Calculated properties

With mBEEF, we obtain for trigonal SnGe8Si3 (space group P3m1) (remark: doubtful: it includes the strain energy of another functional's geometry) a formation energy from the elements of 0.1 eV per atom.

With r2SCAN+D3(BJ), we obtain for trigonal Pt3SSe5 (space group P31m) an a of 6.405 angstrom, a lattice constant c of 5.232 angstrom, a density ρ of 9.042 g cm⁻³ and an avg. NN distance r_NN of 2.466 angstrom.

With PBEsol, we obtain for CaReF6 (space group R-3m) (remark: doubtful: the cell is unstable against strain in DFT) a C11 of -8.79 GPa, a C12 of 155.2 GPa, a C13 of 48.83 GPa, a C33 of 136.5 GPa and a C44 of -48.08 GPa.

Calculations on tetragonal sodium cadmium tin selenide Na2CdSnSe4 (space group I-4) with MACE-MPA-0 (machine-learned potential) (remark: doubtful: it relaxed to a cell whose proportions differ from the given one's by over 8%) yield a bulk elastic modulus of 27 GPa.